DFT results

BiBr6CsSn [P312] | r²SCAN+rVV10 | Bader volume averaged over Cs sites 40.9 Å^3 | Bader volume averaged over Bi sites 22.3 Å^3 | Bader volume averaged over Sn sites 23.9 Å^3 | Bader volume averaged over Br sites 43.2 Å^3